DFT results

With PET-MAD-S 1.6 (machine-learned potential), we obtain for GaInLa in No. 156 a C44 of 40.18 GPa, a Voigt-Reuss-Hill Poisson ratio ν_VRH of 0.277, a longitudinal wave speed cL in a polycrystal of 4.040 km/s, a transverse sound velocity vt of the polycrystalline aggregate of 2.245 km/s and a Debye temperature from elastic wave velocities of 250.8 K.

Calculations on SnAl₂Se in No. 122 with PET-MAD-S 1.6 (machine-learned potential) yield an incompressibility of 51 GPa.

Calculations on BiGa in No. 225 with GGA-PBEsol (remark: without LO-TO splitting) yield a highest Γ-point phonon frequency of 115 cm-1.

With WC, we obtain for AlAuS₂ in No. 122 a direction-averaged hole mass mh (harmonic mean) of 0.451 m0.